{"formula": "reaction MoH2Cp2* → MoH2(Cp)* + (Cp)* on Si-terminated tetragonal MoSi2(112) precovered with 6.1 Cl per nm²", "case": "simulation cell of 1.65 nm² in the surface plane", "xc": "RPBE//rev-vdW-DF2", "remark": "the surface itself rearranges; includes a transfer of charge that depends on the cell, and is probably overstated; the layer rearranges into a higher form than its reference, and a lower one may exist; the search may have missed a lower arrangement of the layer; may include a further rebuilding of the surface; DFT didn't follow the whole path", "Ea from the adsorbed reactant [eV]": 4.59}
{"formula": "H abstraction from HCOOH* forming HCOO* and H* on Ir(211) functionalized with 1.6 acac per nm²", "case": "1.82 nm² cell, acac: acetylacetonate", "xc": "optB88-vdW//rev-vdW-DF2", "remark": "the same calculation in rev-vdW-DF2 missed its lab check on clean surfaces' barriers; the layer rearranges into a lower form than its reference; the layer has a lower arrangement that the search missed; counts from the reactant's rearranged layer; the top may be too high, as its layer is in a higher form than the reactant's; the search may have missed a lower arrangement of the layer", "Ea from the adsorbed reactant [eV]": 0.30, "reverse reaction barrier with respect to separately adsorbed products [eV]": 1.53}
{"formula": "reaction Si2H6* → 2 SiH3* on Si-terminated tetragonal WSi2(112) precovered with 9.6 CO per nm²", "case": "simulation cell of 1.24 nm² in the surface plane", "xc": "rev-vdW-DF2", "remark": "this method missed its lab check on clean surfaces' barriers; the surface itself rearranges; the layer rearranges into a lower form than its reference; an adsorbed state may be short-lived; the layer has a lower arrangement that the search missed; the saddle has no imaginary mode on a rigid slab; counts from the reactant's rearranged layer; the top may be too high, as its layer is in a higher form than the reactant's; the search may have missed a lower arrangement of the layer; may include a further rebuilding of the surface; the layer is metastable; DFT didn't follow the whole path", "Ea from the adsorbed reactant [eV]": 1.85}
{"formula": "H scission step AlH2(N(CH3)2)* → AlH(N(CH3)2)* + H* on the Al/Ru termination of RuAl(110)", "xc": "rev-vdW-DF2", "remark": "this method missed its lab check; the top lies below the separated reactants or products", "Ea from the adsorbed reactant [eV]": 0.04, "transition-state energy referenced to the vapor-phase reactant [eV]": -3.78}
{"formula": "reaction HF* → F* + H* on Si-terminated C54-TiSi2(111) precovered with 15.4 F per nm²", "case": "simulation cell of 1.36 nm² in the surface plane", "xc": "r2SCAN+rVV10//rev-vdW-DF2", "remark": "the same calculation in rev-vdW-DF2 missed its lab check on clean surfaces' barriers; the surface itself rearranges; the layer rearranges into a lower form than its reference; the layer has a lower arrangement that the search missed; counts from the reactant's rearranged layer; may include a further rebuilding of the surface", "Ea from the adsorbed reactant [eV]": 0.52}
{"formula": "reaction Cu(cyclo[CCHCHCHCH])* → Cu* + cyclo[CCHCHCHCH]* on Al/Cu-terminated θ-CuAl2(101)", "xc": "rev-vdW-DF2", "remark": "this method missed its lab check", "Ea from the adsorbed reactant [eV]": 0.59}
{"formula": "reaction Ru(CH2CHCHCH2)(PhEt)* → Ru(CH2CHCCH2)(PhEt)* + H* on Ru(10-15) precovered with 5.9 CO per nm²", "case": "1.69 nm² cell, PhEt: ethylbenzene", "xc": "r2SCAN+rVV10//rev-vdW-DF2", "remark": "the same calculation in rev-vdW-DF2 missed its lab check on clean surfaces' barriers; an adsorbed state may be short-lived", "Ea from the adsorbed reactant [eV]": 0.67}
{"formula": "reaction Ni(iPr-dad)* → Ni(CH3CH(CH2)NCHCHNCH(CH3)CH3)* + H* on Al-terminated NiAl(100)", "case": "iPr-dad: 1,4-diisopropyl-1,4-diazabutadiene", "xc": "optB88-vdW//rev-vdW-DF2", "remark": "the same calculation in rev-vdW-DF2 missed its lab check", "Ea from the adsorbed reactant [eV]": 1.31}
{"formula": "dissociation step H2(a) → 2 H(a) over Rh(211) with an adlayer of 2.8 CH2CHCH2 per nm²", "case": "simulation cell of 1.07 nm² in the surface plane", "xc": "RPBE//rev-vdW-DF2", "remark": "an adsorbed state may be short-lived; it may split as it lands; the barrier may be too high, as the path starts above the reactants' lowest state", "Ea from the adsorbed reactant [eV]": 0.50}
{"formula": "decomposition of surface-bound N2H4 to surface-bound NH2NH and H on Mo(110) with 7.1 coadsorbed CO per nm²", "case": "simulation cell of 1.12 nm² in the surface plane", "xc": "r2SCAN+rVV10//rev-vdW-DF2", "remark": "the same calculation in rev-vdW-DF2 missed its lab check on clean surfaces' barriers", "Ea from the adsorbed reactant [eV]": 1.21, "reverse reaction barrier with respect to separately adsorbed products [eV]": 1.94, "ΔΔE_TS (covered − clean, each vs. gas phase) [eV]": -0.06}
{"formula": "reaction SiH3CH3* → SiH2CH3* + H* on Co/Si-terminated CoSi(100) precovered with 1.9 (EtCp) per nm²", "case": "simulation cell of 1.56 nm² in the surface plane", "xc": "RPBE//rev-vdW-DF2", "remark": "it may split as it lands", "Ea from the adsorbed reactant [eV]": 0.18}
{"formula": "reaction Hf(NH2)Cp2* → HfCp2(NH)* + H* on Hf/N-terminated HfN(100)", "xc": "optB88-vdW//rev-vdW-DF2", "remark": "the same calculation in rev-vdW-DF2 missed its lab check", "Ea from the adsorbed reactant [eV]": 1.07}